First-principles data

- Σ5(210) grain boundary in molybdenum with sulfur replacing the host atom at the small-volume site: r²SCAN segregation energy normalized by the number of defects -2.71 eV, boundary energy γ 0.294 J/m2, excess volume per unit area 0.935 Å, GB resistance-area product (RA) 1.265 fΩ m²
- a (20-21) grain boundary in Ru with O in hole 1 and H in hole 3 and F for its roomy atom: PET-MAD (a learned potential) segregation energy normalized by the number of defects -1.16 eV, excess volume per unit area 1.01 Å
- Σ = 5 (310) boundary in copper containing oxygen in interstitial void 3: PET-MAD (a learned potential) segregation energy normalized by the number of defects -1.10 eV, boundary energy γ 0.0736 J/m2, excess volume per unit area 0.708 Å
- Ge migrating along the Si⁰–Si³⁺–O path at the Si(001)/SiO$_{2}$ interface (model A, entry 2, Si–Si distance 2.33 Å, Si–O–Si angle 124°) under +6.0% strain: r2SCAN (CP2K, relaxed, arrangements: 3) ΔE of the hop 1.86 eV, E$_{mig}$ 2.14 eV
- Sb for Si in plane 2 (site 2, with 1 Ti and 4 Si as neighbours) at a contact of amorphous Ti0.50Si0.50 on Si, sample 7: r²SCAN dopant-induced volume change 9.56 Å3, residual energy after dopant removal 0.013 eV, absolute residual volume change after dopant removal 2.0 Å3
- O/Al(1 ML)/Pt/Ru(0001) (ε = -0.5%): the mean of r2SCAN and BEEF-vdW adsorption energy ΔE_O at θ = 1/4 ML -4.61 eV, energy of adsorption of additional oxygen from 1/4 up to 1/2 monolayer coverage -4.72 eV, differential O chemisorption energy (1/2 → 1 ML) -5.08 eV, work-function change Δφ at 1/4 monolayer 0.26 eV, perpendicular O–substrate stretch at θ = 1/4 ML 466 1/cm, ΔE for exchanging the top two layers in the presence of oxygen 1.9 eV/atom
- H2FSi-OSiF3: OrbMol (a learned potential, on PBE0 structures) Si–O bond strength 6.223 eV, F-atom reaction energy -0.384 eV
- C hopping along C(for Si³⁺)-C(for O)-C(for Si⁴⁺) at a Si(111)/SiO2 interface, model A (across 40: Si-O-Si 159°) at -1.0% strain: HSE06 ΔE of the hop -0.00200 eV, E$_{mig}$ 3.94 eV
- a Σ7(123) grain boundary in W with F in hole 2 and O in hole 3, in a 2-fold cell: PET-MAD (a learned potential) segregation energy normalized by the number of defects -3.20 eV, excess volume per unit area 0.605 Å
- a Σ17(334) grain boundary in Mo with its tight atom taken out: PET-MAD (a learned potential) segregation energy normalized by the number of defects -2.64 eV, excess volume per unit area 0.146 Å
- sample 1 of the junction between amorphous Ti$_{0.50}$Si$_{0.50}$ and the underlying Si with one B atom in an interstice of the film (site 3, coordination shell of 1 Ti and 3 Si): PET-MAD (a learned potential, unrelaxed) impurity segregation energy from the bulk -0.473 eV
- Σ11(113) GB in Rh with interstitial Si at site 1: PET-MAD (a learned potential, grain ang: 18, relaxed ang: 13) segregation energy normalized by the number of defects -0.52 eV, boundary energy γ -0.269 J/m2, excess volume per unit area 1.00 Å
- P_Si at the a-Zr$_{0.50}$Si$_{0.50}$/Si contact (plane 1, site 1, 4 Si neighbours, sample 3): a tunnelling model on HSE06+SOC base-10 logarithm of the contact resistivity in Ω·cm² -9.31
- oxygen on Ti(0001), after 10 L of O2 at 450 K: PET-MAD (a learned potential) incremental adsorption energy per atom for the last O atoms -6.80 eV, mean E$_{ad}$ of atomic oxygen -7.14 eV
- Al for Si in the film (site 7, with 6 Ti and 2 Si as neighbours) at a contact of amorphous Ti0.50Si0.50 on Si, sample 1: a tunnelling model on HSE06+SOC base-10 logarithm of the contact resistivity in Ω·cm² -8.03
- arsenic hopping along O-Si⁴⁺-O at the -1.2%-strained Si(110)/SiO$_{2}$ interface (model A, around site 29, Si-O-Si bond angles of 143° and 157°): PET-MAD (a learned potential) E$_{f}$ (relative to the atom in c-Si) 3.85 eV, ΔE of the hop 0.754 eV